Calculated properties

Within DFT (r2SCAN), Zn at the Σ11 (113)[1-10] symmetric tilt grain boundary in fcc Rh (substituting for Rh 1.3 Å from the boundary plane, one solute atom per 0.84 nm²) (remark: this method missed its lab check) is found to have a segregation energy from a substitutional site in bulk Rh (negative if bound) of -0.13 eV.